DFT results

| crystal | symmetry | functional | electron effective mass [m0] |
|---|---|---|---|
| C12H4N2Te2 | P-1 | vdW-DF-cx | 2.37 |